C54 TiSi2 (113) twin boundary with Co substituting for Si, 1.4 solute atoms per nm², with a the shortest axis and c the longest / DFT (PBEsol) (remark: not checked against measurements) / segregation energy at the most favourable site relative to the corresponding bulk TiSi2 site, negative if bound -2.61 eV